When VTi2N3 (P2_1/m, #11) is calculated with optB88-vdW (remark: doubtful: it includes the strain energy of another functional's geometry), the ΔHf is -1.91 eV per atom.